Calculated properties

* Zn6InGa12 [No. 166]: r2SCAN average partial charge on zinc by Bader partitioning 0.04 e, average partial charge on indium by Bader partitioning 0.17 e, average partial charge on gallium by Bader partitioning -0.04 e
* Ni10Ga6B [P-31m]: r2SCAN average partial charge on nickel by Bader partitioning -0.15 e, average partial charge on gallium by Bader partitioning 0.28 e, average partial charge on boron by Bader partitioning -0.21 e
* Ca4Ni2Zn3 [C2/m]: r2SCAN average partial charge on calcium by Bader partitioning 1.22 e, average partial charge on nickel by Bader partitioning -1.15 e, average partial charge on zinc by Bader partitioning -0.86 e
* Ti2Mo [Pnma]: r2SCAN average partial charge on titanium by Bader partitioning 0.94 e, average partial charge on molybdenum by Bader partitioning -1.89 e
* Pd4Cu2Zn3 [No. 164]: r2SCAN average partial charge on palladium by Bader partitioning -0.40 e, average partial charge on copper by Bader partitioning 0.17 e, average partial charge on zinc by Bader partitioning 0.42 e
* Rb2KTlBr6 [No. 14]: r²SCAN+rVV10 average partial charge on rubidium by Bader partitioning 0.86 e, average partial charge on potassium by Bader partitioning 0.83 e, average partial charge on thallium by Bader partitioning 1.19 e, average partial charge on bromine by Bader partitioning -0.62 e
* AgPbI3 [No. 36]: r²SCAN+rVV10 average partial charge on silver by Bader partitioning 0.33 e, average partial charge on lead by Bader partitioning 1.00 e, average partial charge on iodine by Bader partitioning -0.44 e
* Tb4CoCd [No. 216]: r2SCAN average partial charge on terbium by Bader partitioning 0.87 e, average partial charge on cobalt by Bader partitioning -2.07 e, average partial charge on cadmium by Bader partitioning -1.30 e
* La2CuAu3 [Fmmm]: r2SCAN average partial charge on lanthanum by Bader partitioning 1.63 e, average partial charge on copper by Bader partitioning -0.26 e, average partial charge on gold by Bader partitioning -1.00 e
* SnGe2Se6 [No. 15]: r²SCAN+rVV10 average partial charge on tin by Bader partitioning 1.25 e, average partial charge on germanium by Bader partitioning 1.02 e, average partial charge on selenium by Bader partitioning -0.55 e
* Ca2MgPd3As4 [No. 115]: r2SCAN average partial charge on calcium by Bader partitioning 1.46 e, average partial charge on magnesium by Bader partitioning 1.61 e, average partial charge on palladium by Bader partitioning -0.56 e, average partial charge on arsenic by Bader partitioning -0.71 e
* TlCeCr2O8 [C2/m]: r²SCAN+U average partial charge on thallium by Bader partitioning 0.91 e, average partial charge on cerium by Bader partitioning 2.27 e, average partial charge on chromium by Bader partitioning 2.20 e, average partial charge on oxygen by Bader partitioning -0.95 e
* CsSb(SO4)F2 [Pna21]: r2SCAN average partial charge on cesium by Bader partitioning 0.94 e, average partial charge on antimony by Bader partitioning 2.20 e, average partial charge on sulfur by Bader partitioning 4.05 e, average partial charge on oxygen by Bader partitioning -1.42 e, average partial charge on fluorine by Bader partitioning -0.76 e
* C7H8ClNO [No. 14]: r²SCAN+rVV10 average partial charge on carbon by Bader partitioning 0.28 e, average partial charge on hydrogen by Bader partitioning 0.17 e, average partial charge on oxygen by Bader partitioning -1.19 e, average partial charge on nitrogen by Bader partitioning -1.37 e, average partial charge on chlorine by Bader partitioning -0.77 e
* CaZrSb [No. 139]: r²SCAN+rVV10 average partial charge on calcium by Bader partitioning 1.35 e, average partial charge on zirconium by Bader partitioning 0.59 e, average partial charge on antimony by Bader partitioning -1.94 e
* Ta4Nb5Au [No. 123]: r2SCAN average partial charge on tantalum by Bader partitioning -0.06 e, average partial charge on niobium by Bader partitioning 0.31 e, average partial charge on gold by Bader partitioning -1.31 e
* SbO2F [No. 15]: r2SCAN average partial charge on antimony by Bader partitioning 3.19 e, average partial charge on oxygen by Bader partitioning -1.22 e, average partial charge on fluorine by Bader partitioning -0.76 e
* Y3ZrIn4 [P4/mmm]: r2SCAN average partial charge on yttrium by Bader partitioning 1.40 e, average partial charge on zirconium by Bader partitioning 0.89 e, average partial charge on indium by Bader partitioning -1.27 e
* LaAu11Sn [No. 12]: r2SCAN average partial charge on lanthanum by Bader partitioning 1.82 e, average partial charge on gold by Bader partitioning -0.24 e, average partial charge on tin by Bader partitioning 0.85 e
* La2ScZnO [No. 123]: r2SCAN average partial charge on lanthanum by Bader partitioning 1.01 e, average partial charge on scandium by Bader partitioning 0.87 e, average partial charge on zinc by Bader partitioning -1.38 e, average partial charge on oxygen by Bader partitioning -1.51 e
* Ta5Ru6Zn [Cmmm]: r2SCAN average partial charge on tantalum by Bader partitioning 1.25 e, average partial charge on ruthenium by Bader partitioning -1.09 e, average partial charge on zinc by Bader partitioning 0.26 e
* Ba3Ag3InTe6 [No. 36]: r²SCAN+rVV10 average partial charge on silver by Bader partitioning 0.09 e, average partial charge on barium by Bader partitioning 1.41 e, average partial charge on indium by Bader partitioning 0.81 e, average partial charge on tellurium by Bader partitioning -0.88 e
* Ba4P2O [Cmce]: r²SCAN+rVV10 average partial charge on barium by Bader partitioning 1.33 e, average partial charge on phosphorus by Bader partitioning -1.93 e, average partial charge on oxygen by Bader partitioning -1.47 e
* Y2Zr3Ga4 [P21/c]: r2SCAN average partial charge on yttrium by Bader partitioning 1.59 e, average partial charge on zirconium by Bader partitioning 1.19 e, average partial charge on gallium by Bader partitioning -1.69 e
* YZnSi [No. 187]: r2SCAN average partial charge on yttrium by Bader partitioning 1.68 e, average partial charge on zinc by Bader partitioning -0.61 e, average partial charge on silicon by Bader partitioning -1.08 e
* Ba5MgAg4 [P4/mmm]: r2SCAN average partial charge on barium by Bader partitioning 1.09 e, average partial charge on magnesium by Bader partitioning -0.80 e, average partial charge on silver by Bader partitioning -1.16 e
* BaPt2Ga [No. 194]: r2SCAN average partial charge on barium by Bader partitioning 1.32 e, average partial charge on platinum by Bader partitioning -0.93 e, average partial charge on gallium by Bader partitioning 0.53 e
* V2Mo3 [R-3m]: r2SCAN average partial charge on vanadium by Bader partitioning 0.67 e, average partial charge on molybdenum by Bader partitioning -0.44 e
* Mg3Pt2Ge3 [No. 63]: r2SCAN average partial charge on magnesium by Bader partitioning 1.62 e, average partial charge on platinum by Bader partitioning -1.80 e, average partial charge on germanium by Bader partitioning -0.42 e
* NbRu3 [I4/mmm]: r2SCAN average partial charge on niobium by Bader partitioning 1.29 e, average partial charge on ruthenium by Bader partitioning -0.43 e
* Sb4Te3Se3 [No. 8]: r²SCAN+rVV10 average partial charge on antimony by Bader partitioning 0.79 e, average partial charge on tellurium by Bader partitioning -0.34 e, average partial charge on selenium by Bader partitioning -0.71 e
* HfIr3Ga2 [No. 123]: r2SCAN average partial charge on hafnium by Bader partitioning 1.74 e, average partial charge on iridium by Bader partitioning -1.15 e, average partial charge on gallium by Bader partitioning 0.85 e